Formula, Space group, System, Theory, Remark, Result
Na3BrI2(110) surface, I4/mmm, 15.7 Å thin film, WC, -, calculated E_gap 3.70 eV
ordered SiS1.5Se0.5, Cm, "As at the S position (site 2 of 3), 1 out of 24", PET-OMat-S+D3(BJ) (machine-learned potential), -, energy of substitution 2.17 eV
Zr4CoPd(101) surface, P4/mcc, 6.2 Å thin film, GGA-PBEsol, -, work function 3.73 eV
Mg5Au6Ga, C2/m, "neutral Mg vacancy (next to 8 Au and 6 Mg), 24-atom cell", HSE, doubtful, density of states N(E) averaged over approximately EF ± 0.4 eV 0.250 states/eV per atom